Simulation summary

formula  system  theory  Rh-Ge distance (additional bond between the two reactants) [Å]  Rh-Ge Mayer bond order (additional bond between the two reactants)  total Hirshfeld charge on the first reactant's atoms [e]  net spin population on the first reactant's atoms
pre-reaction complex for the gas-phase abstraction reaction RhCl3 + GeH3 → RhCl2 + GeH3Cl  calculated as a doublet  ωB97X-D3(BJ)  2.40  0.74  -0.13  1.03